bulk solid phase of AlF3 [R-3c], etch reaction AlF3(s) + 2 NMe3(g) → AlF3(NMe3)2(g); RPBE//r²SCAN+rVV10 (remark: only r2SCAN+rVV10 has a lab check's verdict); overall reaction energy per atom removed -0.07 eV
bare amorphous Al2O3, reaction Al* + 3 HCl(g) + 2 pyridine(g) → Al vacancy holding 3 H + AlCl3(py)2(g) (py = pyridine) at a top Al atom (originally bonded to 3 O), 1.11 nm² cell; HSE06-D3(BJ)//r²SCAN+rVV10 (remark: not checked against measurements; one patch of a glass that a learned potential made); overall reaction energy per atom removed -4.53 eV
bulk ZrF4 [C2/c], etch reaction ZrF4(s) + 2 HI(g) → ZrF2I2(g) + 2 HF(g); ωB97M-V//r²SCAN+rVV10 (remark: only r2SCAN+rVV10 has a lab check's verdict); overall reaction energy per atom removed 3.33 eV
amorphous-phase HfO2, θ(F) = 6.7 nm⁻², reaction Hf* + 4 F* + 3 H(Me2amd)(g) → Hf vacancy + HfF(Me2amd)3(g) + 3 HF(g) (Me2amd = N,N'-dimethylacetamidinate) at a top Hf atom (originally bonded to 5 F and 1 O), in-plane supercell area: 1.19 nm2; RPBE//r²SCAN+rVV10 (remark: r2SCAN+rVV10 missed its lab check on which materials etch; one patch of a glass that a learned potential made; the surface is metastable, as it has a lower form); overall reaction energy per atom removed 3.90 eV
HfF4(100), reaction Hf* + 4 F* + HCl(g) → Hf vacancy + HfF3Cl(g) + HF(g) at a top Hf atom (originally bonded to 6 F), 1.52 nm² cell; ωB97M-V//r²SCAN+rVV10 (remark: r2SCAN+rVV10 missed its lab check on which materials etch); overall reaction energy per atom removed 3.86 eV
bulk CoCl2 [R-3m], etch reaction CoCl2(s) + HNMe2(g) → CoCl(NMe2)(g) + HCl(g); rev-vdW-DF2//r²SCAN+rVV10 (remark: only r2SCAN+rVV10 has a lab check's verdict); overall reaction energy per atom removed 2.60 eV
bulk Mo crystal [Im-3m], etch reaction Mo(s) + 3 Hacac(g) → Mo(acac)3(g) + 1.5 H2(g); r²SCAN+rVV10; overall reaction energy per atom removed -0.93 eV
LaF3(0001), reaction La* + 3 F* + 3 SiCl4(g) → La vacancy + LaCl3(g) + 3 SiFCl3(g) at a top La atom (originally bonded to 9 F), 1.33 nm² cell; r²SCAN+rVV10 (remark: this method missed its lab check on which materials etch); overall reaction energy per atom removed 4.83 eV